DFT results

When W at the Σ9 (221)[1-10] symmetric tilt grain boundary in fcc Cu (substituting for Cu 0.5 Å from the boundary plane, one solute atom per 0.77 nm²) is calculated with r2SCAN (remark: this method missed its lab check), the segregation energy ΔE$_{seg}$ from a bulk Cu substitutional site (negative if bound) is 0.22 eV.